rev-vdW-DF2//r2SCAN+rVV10 run on W(110) with a terrace Cl coverage of 3.5 nm⁻², etch step *WO + *Cl → WOCl(g) (the W is an adatom, and takes Cl from the terrace), 1.13 nm² slab cell (remark: not checked against measurements) finished: ΔE_rxn (to adsorbed products) = -0.69 eV, E(adsorbed product, lowest form found) − E(reactant state) = -0.82 eV
r2SCAN+rVV10 run on clean TiN(100), reaction Ru(dmbd)(CO)3 → Ru(CO)3* + dmbd* (Ru(dmbd)(CO)3 = tricarbonyl(2,3-dimethylbutadiene)ruthenium) at a full inhibitor layer of trimethoxy(propyl)silane (bound by Si(nPr)(OMe)3 → SiC5H13O2* + CH3O*; 1.7 per nm²), less one molecule per cell,, in-plane cell area 1.78 nm² (remark: not checked against measurements; its electronic state is in doubt) finished: reaction energy from the separated reactants to the adsorbed products = -2.02 eV
ωB97M-V//r2SCAN+rVV10 run on hydroxylated monoclinic ZrO2(-111), with 4.5 bridging OH per nm², reaction Ru(dmbd)(CO)3 → Ru(dmbd)(CO)2* + CO (Ru(dmbd)(CO)3 = tricarbonyl(2,3-dimethylbutadiene)ruthenium), 1.33 nm² cell (remark: not checked against measurements) finished: reaction energy from the separated reactants to the adsorbed products = 0.08 eV, E(separated products) − E(separated reactants) = 0.15 eV, product desorption energy = 0.07 eV
rev-vdW-DF2 run on SiH₂Cl(ads) → SiH₂(ads) + Cl(ads) on HfSi(210) (Si termination, b < c < a setting) (remark: not checked against measurements) finished: reaction energy for separately adsorbed reactants and products = -0.41 eV
r2SCAN+rVV10 run on otherwise clean Si(001)-2×1 under +1.5% in-plane strain, reaction Cl* + H* → HCl(g) (recombinative desorption) at neighbouring atoms of two dimers in one row (Si-Cl and Si-H), in-plane supercell area 2.44 nm² (remark: not checked against measurements) finished: net reaction energy to the desorbed, separated products = 2.87 eV
optB88-vdW//r2SCAN+rVV10 run on bare C54 TiSi₂(001) surface, reaction [C2H5O]* + MoO2Cl2 → Cl* + [C2H5O]MoO2Cl at a full inhibitor layer of ethanol (bound by EtOH → C2H5O* + H*; 5.1 per nm²), in-plane cell area 1.57 nm² (remark: not checked against measurements; other bonds change too; the slab has a lower form) finished: reaction energy from the separated reactants to the adsorbed products = -0.67 eV, E(separated products) − E(separated reactants) = 0.03 eV
RPBE//rev-vdW-DF2 run on MeC(NMe)2* + H₂O₂* → MeC(NMe)(NHMe)* + OOH* on Cu(111), HMe-amd: N,N'-dimethylacetamidine, Me-amd: N,N'-dimethylacetamidinate (remark: not checked against measurements) finished: reaction energy for separately adsorbed reactants and products = -0.02 eV
rev-vdW-DF2//r2SCAN+rVV10 run on Ru(0001) (clean surface), reaction [C4H9N]H* + Ru(EtCp)2 → [C4H9N]Ru(EtCp)* + EtCpH (Ru(EtCp)2 = bis(ethylcyclopentadienyl)ruthenium) at a full inhibitor layer of butylamine (bound by BuNH2 → C4H10N* + ½ H2; 2.5 per nm²), in-plane cell area 1.57 nm² (remark: not checked against measurements) finished: reaction energy from the separated reactants to the adsorbed products = 1.22 eV
r2SCAN+rVV10//rev-vdW-DF2 run on splitting of adsorbed Ta(NH₃)I₅ into adsorbed Ta(NH₃)I₄ and one iodine adatom on the nitrogen-terminated (101̄1) plane of epsilon-phase TaN (remark: this method puts whole depositions too far uphill) finished: reaction energy for separately adsorbed reactants and products = -3.41 eV
RPBE//rev-vdW-DF2 run on splitting of cyclo[CH(SiH₂)CHCHCHCH] into cyclo[CH(SiH)CHCHCHCH] and atomic hydrogen on silicon-terminated tetragonal MoSi₂(112) (all species adsorbed) (remark: not checked against measurements; the surface itself rearranges) finished: reaction energy for separately adsorbed reactants and products = -0.20 eV
r2SCAN+rVV10//rev-vdW-DF2 run on CHNH₂* → CNH₂* + H* on the Al-terminated Al₃Ti(110) surface (remark: not checked against measurements) finished: reaction energy for separately adsorbed reactants and products = 0.14 eV
optB88-vdW//rev-vdW-DF2 run on surface step SiH₂I(ads) → SiH₂(ads) + I(ads) on CsCl-structured RuSi(110) with mixed Ru/Si termination (remark: not checked against measurements) finished: reaction energy for separately adsorbed reactants and products = -0.04 eV